First-principles data

Cs₂OsCl₅F in I4mm, no. 107; r2SCAN+rVV10 shifted to the HSE06 gap; computed E_onset − E_g: 1.16 eV; threshold energy for direct absorption of 10 per micrometer: 3.08 eV; α_dir(589 nm): 0.031 per μm; photovoltaic efficiency limit of a 0.5 μm film from direct optical transitions: 2.9 %
Pb2SnSe3 in Immm; r2SCAN shifted to the HSE06 gap with spin–orbit coupling; computed E_onset − E_g: 0.01 eV; threshold energy for direct absorption of 10 per micrometer: 0.76 eV; α_dir(589 nm): 53 per μm; photovoltaic efficiency limit of a 0.5 μm film from direct optical transitions: 4.9 %